Calculated properties

otherwise clean 2×4-reconstructed GaP(001) with mixed (heteronuclear) dimers, reaction AsH2C(CH3)3(g) + CH3* → AsHC(CH3)3* + CH4(g) (exchange with a surface group; the molecule's H atom bonds to the surface group's C atom, and the rest of the molecule stays on the surface) at a surface Ga atom, an adjacent phosphorus terminated by hydrogen, lateral cell area 2.36 nm² by r2SCAN+rVV10 (remark: its k-points omit Γ, so the gap may be too wide) -> highest occupied level of the slab (before the step, relative to vacuum) -4.82 eV, lowest unoccupied level of the slab (before the step, relative to vacuum) -3.35 eV, highest occupied level of the slab (after the step, with any gaseous product gone, relative to vacuum) -4.78 eV
Si–Si bond cleavage by water in the Si cluster model Si(SiH3)F2-SiH3 in the aqueous phase, 6 additional explicit water molecules, pure water, associative mechanism by PBE0-D3(BJ)/SMD//B3LYP-D4 (remark: this method missed its lab check) -> Gibbs energy of the reactant complex relative to the separated reactants (25 °C) 23.4 kJ/mol, Gibbs energy of the first transition state relative to the separated reactants (Si-O forms and H transfer, 25 °C) 33.3 kJ/mol, Gibbs energy of the first intermediate relative to the separated reactants (adduct, 25 °C) 13.8 kJ/mol, Gibbs energy of the second transition state relative to the separated reactants (Si-Si breaks, 25 °C) 61.8 kJ/mol, Gibbs energy of the second intermediate relative to the separated reactants (with the bond broken and a new group on the center, 25 °C) 57.1 kJ/mol, Gibbs energy of the product complex relative to the separated reactants (25 °C) -83.5 kJ/mol
MgO, Pd_Mg center, net magnetization 1 μB (q = +1), 2 μB (q = 0) by HISS (remark: such values missed their lab check) -> relaxation energy (charge +1, from the geometry of charge 0) 1.54 eV, Huang Rhys factor (charge +1, from the geometry of charge 0) 21, effective phonon energy (charge +1, along the +1/0 configuration coordinate) 69 meV, relaxation energy (charge 0, from the geometry of charge +1) 1.72 eV, Huang Rhys factor (charge 0, from the geometry of charge +1) 23, effective phonon energy (charge 0, along the +1/0 configuration coordinate) 69 meV
amorphous Ga-Zn mixed oxide with a molar Ga-to-Zn ratio of 2:1, O atom (neighbours Ga at 1.82 Å (which has 4 O), Ga at 1.92 Å (5 O), Ga at 1.94 Å (4 O); 2.7 Å from the defect) at an O vacancy (charge 0; the missing O was bonded to 2 Ga and 1 Zn; nearest metals Zn at 1.5 Å, Ga at 1.6 Å, Ga at 1.8 Å, Ga at 3.1 Å and Ga at 3.3 Å) by r2SCAN (remark: such values missed their lab check; a learned potential made the glass) -> quadrupole coupling C_Q of ¹⁷O 4.65 MHz, field-gradient asymmetry η 0.71